Computed values

compound	space group	case	method	calculated energy gap at the surface [eV]
beta-SbO2	C2/c	(100) surface, ending in half a plane of Sb over O	DFT-r2SCAN	2.82
Zn2Mo3O8(11-20) surface	P63mc, #186	top layer O, then a half-occupied layer of O and Mo	r²SCAN+U	1.64
Cs3SbS4·H2O(001) surface	P21/c, #14	top layer Cs, then S	r²SCAN+rVV10	2.70
orthorhombic AgF2(100) surface	-	top layer a half-occupied layer of F, then a half-occupied layer of Ag, F, a half-occupied layer of F and Ag	DFT-r2SCAN	0.74